Computed values

Within r²SCAN + SOC, BaTaSe₃ (barium tantalum selenide) (P6₃/mmc, #194) (remark: The undoped crystal's own electrons and holes change the coefficient by 10 μV/K or more up to 10²¹ per cm³ at 300 K, up to 10²¹ at 600 K and up to 10²¹ at 900 K, and the second set's often at heavier doping and lower temperature too. Those values, of which some even have their sign reversed, hang on the overlap, and on giving electrons and holes the same relaxation time. r2SCAN can close a real gap) is found to have an intrinsic carrier concentration n_i at room temperature of 7.6e+20 per cm³, an intrinsic carrier concentration n_i at T = 600 K of 8e+20 per cm³ and an intrinsic carrier concentration n_i at T = 900 K of 8.7e+20 per cm³.

Within r²SCAN + SOC, Cs2ZrSe3 (Cmcm) is found to have an intrinsic carrier concentration n_i at T = 900 K of 6.9e+15 per cm³.

Te2Se (P63mc) was studied in HSE06 + SOC, where its intrinsic carrier concentration n_i at room temperature equals 4.1e+15 per cm³, its intrinsic carrier concentration n_i at T = 600 K equals 8.2e+17 per cm³ and its intrinsic carrier concentration n_i at T = 900 K equals 7e+18 per cm³.

ZnO (R3m) was studied in r²SCAN + SOC (remark: The undoped crystal's own electrons and holes change the coefficient by 10 μV/K or more up to 10¹⁸ per cm³ at 900 K, and the second set's often at heavier doping and lower temperature too. Those values hang on the gap, and on giving electrons and holes the same relaxation time. r2SCAN usually makes a gap too narrow. HSE06 gives these bands a gap of 2.47 eV), where its intrinsic carrier concentration n_i at T = 900 K equals 4.7e+16 per cm³.

Sb₈Te₉ (R-3m, #166) was studied in HSE06 + SOC, where its intrinsic carrier concentration n_i at room temperature equals 8.6e+18 per cm³, its intrinsic carrier concentration n_i at T = 600 K equals 2.3e+19 per cm³ and its intrinsic carrier concentration n_i at T = 900 K equals 4.5e+19 per cm³.

chalcopyrite copper gallium selenide was studied in HSE06 + SOC, where its intrinsic carrier concentration n_i at T = 900 K equals 6.6e+15 per cm³.

Within r²SCAN + SOC, HgGeSe (C2/m) (remark: The undoped crystal's own electrons and holes change the coefficient by 10 μV/K or more up to 10²⁰ per cm³ at 300 K, up to 10²⁰ at 600 K and up to 10²⁰ at 900 K, and the second set's often at heavier doping and lower temperature too. Those values, of which some even have their sign reversed, hang on the overlap, and on giving electrons and holes the same relaxation time. r2SCAN can close a real gap. HSE06 gives these bands no gap) is found to have an intrinsic carrier concentration n_i at room temperature of 2.6e+20 per cm³, an intrinsic carrier concentration n_i at T = 600 K of 2.8e+20 per cm³ and an intrinsic carrier concentration n_i at T = 900 K of 3.2e+20 per cm³.

alpha-SnSe (Pnma) was studied in HSE06 + SOC, where its intrinsic carrier concentration n_i at T = 600 K equals 2.2e+15 per cm³ and its intrinsic carrier concentration n_i at T = 900 K equals 1.3e+17 per cm³.

Al₂GeS (I-42d, #122) was studied in r²SCAN + SOC, where its intrinsic carrier concentration n_i at T = 900 K equals 1.9e+16 per cm³.

CaMgSi (calcium magnesium silicide) (Pnma, #62) was studied in HSE06 + SOC, where its intrinsic carrier concentration n_i at room temperature equals 4.9e+16 per cm³, its intrinsic carrier concentration n_i at T = 600 K equals 2.7e+18 per cm³ and its intrinsic carrier concentration n_i at T = 900 K equals 1.5e+19 per cm³.

BiScO4 (P2/c) was studied in r²SCAN + SOC, where its intrinsic carrier concentration n_i at T = 900 K equals 1.3e+16 per cm³.

Within r²SCAN + SOC, BiInSe₃ (bismuth indium selenide) (R3m, #160) (remark: The undoped crystal's own electrons and holes change the coefficient by 10 μV/K or more up to 10¹⁸ per cm³ at 600 K and up to 10¹⁹ at 900 K, and the second set's often at heavier doping and lower temperature too. Those values hang on the gap, and on giving electrons and holes the same relaxation time. r2SCAN usually makes a gap too narrow. HSE06 gives these bands a gap of 0.64 eV) is found to have an intrinsic carrier concentration n_i at room temperature of 3.5e+14 per cm³, an intrinsic carrier concentration n_i at T = 600 K of 1.5e+17 per cm³ and an intrinsic carrier concentration n_i at T = 900 K of 1.8e+18 per cm³.

As₄GeSe₈ (F-43m, #216) was studied in HSE06 + SOC, where its intrinsic carrier concentration n_i at T = 600 K equals 2e+16 per cm³ and its intrinsic carrier concentration n_i at T = 900 K equals 6.5e+17 per cm³.

Within r²SCAN + SOC, UO₃ (uranyl oxide) (Pm-3m, #221) (remark: The undoped crystal's own electrons and holes change the coefficient by 10 μV/K or more up to 10¹⁸ per cm³ at 900 K, and the second set's often at heavier doping and lower temperature too. Those values hang on the gap, and on giving electrons and holes the same relaxation time. r2SCAN usually makes a gap too narrow. HSE06 gives these bands a gap of 2.39 eV) is found to have an intrinsic carrier concentration n_i at T = 600 K of 1.6e+16 per cm³ and an intrinsic carrier concentration n_i at T = 900 K of 8.5e+17 per cm³.

Within HSE06 + SOC, Zn5TeSe4 (R3m) is found to have an intrinsic carrier concentration n_i at T = 600 K of 1.3e+14 per cm³ and an intrinsic carrier concentration n_i at T = 900 K of 9.9e+15 per cm³.

PrAuSn intermetallic (P6₃mc, #186) was studied in r²SCAN + SOC (remark: The undoped crystal's own electrons and holes change the coefficient by 10 μV/K or more up to 10²⁰ per cm³ at 300 K, up to 10²⁰ at 600 K and up to 10²⁰ at 900 K, and the second set's often at heavier doping and lower temperature too. Those values, of which some even have their sign reversed, hang on the overlap, and on giving electrons and holes the same relaxation time. r2SCAN can close a real gap. In the DFT code and without spin-orbit coupling, HSE06 gives these bands no gap), where its intrinsic carrier concentration n_i at room temperature equals 2.1e+20 per cm³, its intrinsic carrier concentration n_i at T = 600 K equals 2.5e+20 per cm³ and its intrinsic carrier concentration n_i at T = 900 K equals 3.1e+20 per cm³.

Within r²SCAN + SOC, LiHoGe (P-62m) (remark: The undoped crystal's own electrons and holes change the coefficient by 10 μV/K or more up to 10²⁰ per cm³ at 300 K, up to 10²⁰ at 600 K and up to 10²¹ at 900 K, and the second set's often at heavier doping and lower temperature too. Those values, of which some even have their sign reversed, hang on the overlap, and on giving electrons and holes the same relaxation time. r2SCAN can close a real gap. In the DFT code and without spin-orbit coupling, HSE06 gives these bands no gap) is found to have an intrinsic carrier concentration n_i at room temperature of 4.6e+19 per cm³, an intrinsic carrier concentration n_i at T = 600 K of 8.4e+19 per cm³ and an intrinsic carrier concentration n_i at T = 900 K of 1.4e+20 per cm³.

Within HSE06 + SOC, ZnInF₃ (zinc indium fluoride) (Cmcm, #63) is found to have an intrinsic carrier concentration n_i at T = 600 K of 3.6e+17 per cm³ and an intrinsic carrier concentration n_i at T = 900 K of 5.1e+18 per cm³.

WSe2 (P-6m2) was studied in HSE06 + SOC, where its intrinsic carrier concentration n_i at T = 900 K equals 1.9e+16 per cm³.

ZrBeSi (zirconium beryllium silicide) (P6₃/mmc, #194) was studied in r²SCAN + SOC (remark: The undoped crystal's own electrons and holes change the coefficient by 10 μV/K or more up to 10²¹ per cm³ at 300 K, up to 10²¹ at 600 K and up to 10²¹ at 900 K, and the second set's often at heavier doping and lower temperature too. Those values, of which some even have their sign reversed, hang on the overlap, and on giving electrons and holes the same relaxation time. HSE06 gives these bands no gap), where its intrinsic carrier concentration n_i at room temperature equals 3.7e+20 per cm³, its intrinsic carrier concentration n_i at T = 600 K equals 4.8e+20 per cm³ and its intrinsic carrier concentration n_i at T = 900 K equals 6.3e+20 per cm³.

Within HSE06 + SOC, Bi₄GeSTe₆ (P-3m1, #164) is found to have an intrinsic carrier concentration n_i at room temperature of 9.7e+17 per cm³, an intrinsic carrier concentration n_i at T = 600 K of 6.6e+18 per cm³ and an intrinsic carrier concentration n_i at T = 900 K of 2e+19 per cm³.

Al₄CdSSb₄ (R3m, #160) was studied in HSE06 + SOC, where its intrinsic carrier concentration n_i at T = 600 K equals 1.9e+14 per cm³ and its intrinsic carrier concentration n_i at T = 900 K equals 1.6e+16 per cm³.

KAg2SbS4 (I-42m) was studied in r²SCAN + SOC (remark: The undoped crystal's own electrons and holes change the coefficient by 10 μV/K or more up to 10¹⁹ per cm³ at 900 K, and the second set's often at heavier doping and lower temperature too. Those values hang on the gap, and on giving electrons and holes the same relaxation time. r2SCAN usually makes a gap too narrow. HSE06 gives these bands a gap of 1.28 eV), where its intrinsic carrier concentration n_i at room temperature equals 4.4e+13 per cm³, its intrinsic carrier concentration n_i at T = 600 K equals 5.2e+16 per cm³ and its intrinsic carrier concentration n_i at T = 900 K equals 7.9e+17 per cm³.

Ag₂HgS₃SeSi (Cm, #8) was studied in HSE06 + SOC, where its intrinsic carrier concentration n_i at T = 900 K equals 1.3e+16 per cm³.

Within r²SCAN + SOC, Cu₄SnP₁₀ (copper tin phosphide) (R3m, #160) (remark: The undoped crystal's own electrons and holes change the coefficient by 10 μV/K or more up to 10¹⁸ per cm³ at 600 K and up to 10¹⁹ at 900 K, and the second set's often at heavier doping and lower temperature too. Those values, of which some even have their sign reversed, hang on the gap, and on giving electrons and holes the same relaxation time. r2SCAN usually makes a gap too narrow. HSE06 gives these bands a gap of 1.04 eV) is found to have an intrinsic carrier concentration n_i at room temperature of 5.6e+13 per cm³, an intrinsic carrier concentration n_i at T = 600 K of 1e+17 per cm³ and an intrinsic carrier concentration n_i at T = 900 K of 2e+18 per cm³.

Within HSE06 + SOC, Bi₄SSe₅ (C2/m, #12) is found to have an intrinsic carrier concentration n_i at room temperature of 3.9e+18 per cm³, an intrinsic carrier concentration n_i at T = 600 K of 2.3e+19 per cm³ and an intrinsic carrier concentration n_i at T = 900 K of 6.2e+19 per cm³.

Within r²SCAN + SOC, Tl₂O (thallous oxide) (R-3m, #166) (remark: The undoped crystal's own electrons and holes change the coefficient by 10 μV/K or more up to 10¹⁸ per cm³ at 600 K and up to 10¹⁹ at 900 K, and the second set's often at heavier doping and lower temperature too. Those values, of which some even have their sign reversed, hang on the gap, and on giving electrons and holes the same relaxation time. r2SCAN usually makes a gap too narrow. HSE06 gives these bands a gap of 0.89 eV) is found to have an intrinsic carrier concentration n_i at T = 600 K of 1.6e+17 per cm³ and an intrinsic carrier concentration n_i at T = 900 K of 3.1e+18 per cm³.

Ag5AsSe4 (P1) was studied in HSE06 + SOC, where its intrinsic carrier concentration n_i at T = 900 K equals 9e+15 per cm³.

CaGaN (calcium gallium nitride) (P4/nmm, #129) was studied in r²SCAN + SOC (remark: The undoped crystal's own electrons and holes change the coefficient by 10 μV/K or more up to 10²¹ per cm³ at 300 K, up to 10²¹ at 600 K and up to 10²¹ at 900 K, and the second set's often at heavier doping and lower temperature too. Those values, of which some even have their sign reversed, hang on the overlap, and on giving electrons and holes the same relaxation time. r2SCAN can close a real gap. HSE06 gives these bands no gap), where its intrinsic carrier concentration n_i at room temperature equals 3.2e+21 per cm³, its intrinsic carrier concentration n_i at T = 600 K equals 3.2e+21 per cm³ and its intrinsic carrier concentration n_i at T = 900 K equals 3.2e+21 per cm³.

Within HSE06 + SOC, MgAgAs-type AuPbY is found to have an intrinsic carrier concentration n_i at room temperature of 6e+19 per cm³, an intrinsic carrier concentration n_i at T = 600 K of 8.9e+19 per cm³ and an intrinsic carrier concentration n_i at T = 900 K of 1.3e+20 per cm³.

Within r²SCAN + SOC, GeS₄Sc₂ (Pnma, #62) is found to have an intrinsic carrier concentration n_i at T = 900 K of 3e+16 per cm³.

Ba₂S₂SnTe₂ (P2₁/m, #11) was studied in r²SCAN + SOC (remark: The undoped crystal's own electrons and holes change the coefficient by 10 μV/K or more up to 10¹⁸ per cm³ at 900 K, and the second set's often at heavier doping and lower temperature too. Those values hang on the gap, and on giving electrons and holes the same relaxation time. r2SCAN usually makes a gap too narrow. HSE06 gives these bands a gap of 1.30 eV), where its intrinsic carrier concentration n_i at T = 600 K equals 4.9e+15 per cm³ and its intrinsic carrier concentration n_i at T = 900 K equals 2e+17 per cm³.